DFT (PBEsol) run on CoNi4Cu3 (space group P2/m, No. 10) finished: volume per atom = 10.7 A^3/atom
PET-OMat-S (machine-learned potential) run on MgBeZn4S6 (space group Cm), +1% uniaxial strain along [100] finished: volume per atom = 19.7 A^3/atom
PET-MAD-S 1.6 (machine-learned potential) run on CaTcF6 (space group R-3, No. 148), -1% (0001) biaxial strain finished: volume per atom = 18.2 A^3/atom
EAM (force field) run on TiTaNiCu2 (space group P4/nmm) (remark: doubtful: it relaxed to a cell whose proportions differ from the given one's by over 8%) finished: volume per atom = 14.1 A^3/atom
DFT (r2SCAN) run on RbMoTeO6 (space group P312, No. 149) finished: volume per atom = 16.9 A^3/atom
PET-OMat-S (machine-learned potential) run on Na2LiCu3C6 (space group R32, No. 155) finished: volume per atom = 18.6 A^3/atom
DFT (PBEsol) run on TiV6Mn2 (space group C2/m) finished: volume per atom = 12.5 A^3/atom
rVV10 run on C3HBrTe3 (space group P21/c, No. 14), at 4 GPa finished: volume per atom = 20.3 A^3/atom
MACE-MPA-0 (machine-learned potential) run on Al2TeS (space group P4/mmm) finished: volume per atom = 21.8 A^3/atom
DFT (r2SCAN) run on KLiVF6 (space group P312, No. 149) finished: volume per atom = 13.0 A^3/atom
PET-OMAD-S (machine-learned potential) run on V4GaB (space group P4/mcc, No. 124) finished: volume per atom = 11.9 A^3/atom
EAM (force field) run on TiAlMo12 (space group P2/m, No. 10), at 6 GPa finished: volume per atom = 15.5 A^3/atom